DFT results

initially bare rutile SnO2(110), after replacing 0.8 O per nm² by 2 Br each, 1.29 nm² cell by r2SCAN+rVV10 (remark: sensitive to the slab's thickness) → number of broken back bonds in the cell 0
Si₀.₅Ge₀.₅(100) with the buckled-dimer p(2×2) reconstruction, originally bare, with an adsorbed H density of 3.3 atoms nm⁻², 1.23 nm² slab cell by r2SCAN+rVV10 (remark: one random arrangement of the alloy) → number of broken back bonds in the cell 0
surface obtained from the bare (111) face of bixbyite-structured Y₂O₃ by exchanging 0.5 O per nm² for 2 Br apiece, 1.94 nm² slab cell by r2SCAN+rVV10 → number of broken back bonds in the cell 0
β-Si3N4(0001) with 6.0 OH and 6.0 NH per nm², after adsorbing 4.0 HCl per nm², 1.50 nm² cell by r2SCAN+rVV10 (remark: a rebuilt layer, which a real surface needn't reach; the starting surface has a lower form) → number of broken back bonds in the cell 4
initially bare Rh(111), after adsorbing 8.0 I per nm², 0.75 nm² cell by r2SCAN+rVV10 (remark: r2SCAN+rVV10's magnetism here may be an artefact) → number of broken back bonds in the cell 0
Ir(111), with a quarter layer of O in fcc hollows (2×2), after adsorbing 7.9 F per nm², 1.02 nm² cell by r2SCAN+rVV10 (remark: a rebuilt layer, which a real surface needn't reach) → number of broken back bonds in the cell 4
α-quartz SiO2(10-10) with 7.6 vicinal silanols per nm², after replacing 2.3 OH per nm² by Cl, 1.31 nm² slab cell by r2SCAN+rVV10 → number of broken back bonds in the cell 0
NbN (100) surface, bare before adsorption, with 5.2 × 10¹⁴ H atoms/cm² adsorbed, 0.78 nm² slab cell by r2SCAN+rVV10 (remark: a rebuilt layer, which a real surface needn't reach) → number of broken back bonds in the cell 3